DFT results

## InGaP2(001) [zincblende (100)] on a Cu2HgGeS4(001) substrate
r²SCAN+rVV10 results
work per unit area to separate the interface into two free surfaces: 1.38 J m⁻²
d_min (film–substrate): 2.23 Å
interface dipole (ID): 0.693 eV

## WC(11-20) on a Fe2O3(01-12) substrate
r²SCAN+rVV10 results
remark: this method failed a lab check: work of separation
work per unit area to separate the interface into two free surfaces: 3.83 J m⁻²

## Pd(111) on a SnSe(100) [Pnma] substrate
r²SCAN+rVV10 results
remark: this method failed a lab check: work of separation
work per unit area to separate the interface into two free surfaces: 1.71 J m⁻²

## Nb5B6(010) on a Ta2B(101) substrate
r²SCAN+rVV10 results
work per unit area to separate the interface into two free surfaces: 4.52 J m⁻²
d_min (film–substrate): 1.87 Å
work function of the film minus that of the substrate: 0.139 eV

## Al(100) on a MgSiAs2(110) substrate, fit 3
r²SCAN+rVV10 results
remark: this method failed a lab check: work of separation
work per unit area to separate the interface into two free surfaces: 1.10 J m⁻²

## R-3m Ba2PCl(0001) on Fd-3m Si(100), fit 4
r²SCAN+rVV10 results
work per unit area to separate the interface into two free surfaces: 0.673 J m⁻²
d_min (film–substrate): 2.19 Å
interface dipole (ID): -1.07 eV

## hexagonal C(0001) on a BaSnO3(100) substrate
r²SCAN+rVV10 results
remark: this method failed a lab check: work of separation
work per unit area to separate the interface into two free surfaces: 0.448 J m⁻²

## YPt2(100) on a CaMoO4(001) substrate
r²SCAN+rVV10 results
remark: this method failed a lab check: work of separation
work per unit area to separate the interface into two free surfaces: 1.67 J m⁻²

## Im-3m Ta(110) on R-3m As(0001)
r²SCAN+rVV10 results
work per unit area to separate the interface into two free surfaces: 2.09 J m⁻²
d_min (film–substrate): 2.51 Å
work function of the film minus that of the substrate: 0.534 eV

## Ag2SiS3(001) on a PbTe(100) substrate
r²SCAN+rVV10 results
work per unit area to separate the interface into two free surfaces: 0.606 J m⁻²
d_min (film–substrate): 2.81 Å
interface dipole (ID): 0.613 eV

## Ge2Sb2Te5(0001) on a Ge4As2Te7(0001) substrate
r²SCAN+rVV10 results
work per unit area to separate the interface into two free surfaces: 0.348 J m⁻²
d_min (film–substrate): 3.91 Å
interface dipole (ID): -0.103 eV

## I-42d SiO2(110) on P63/mmc BN(0001), fit 2
r²SCAN+rVV10 results
work per unit area to separate the interface into two free surfaces: 0.554 J m⁻²
d_min (film–substrate): 1.54 Å
interface dipole (ID): 1.69 eV

## TiN(100) on a Rb2Se(111) substrate
r²SCAN+rVV10 results
remark: this method failed a lab check: work of separation
work per unit area to separate the interface into two free surfaces: 0.266 J m⁻²

## Fm-3m BaF2(110) on Pnma YF3(010)
r²SCAN+rVV10 results
work per unit area to separate the interface into two free surfaces: 0.531 J m⁻²
d_min (film–substrate): 2.23 Å
interface dipole (ID): -2.58 eV

## InN(0001)A on a SrF2(111) substrate
r²SCAN+rVV10 results
work per unit area to separate the interface into two free surfaces: 0.762 J m⁻²
d_min (film–substrate): 2.19 Å
interface dipole (ID): 0.935 eV

## R-3m AgScO2(01-12) on P3121 Se(10-10)
r²SCAN+rVV10 results
work per unit area to separate the interface into two free surfaces: 0.420 J m⁻²
d_min (film–substrate): 2.73 Å
interface dipole (ID): 0.140 eV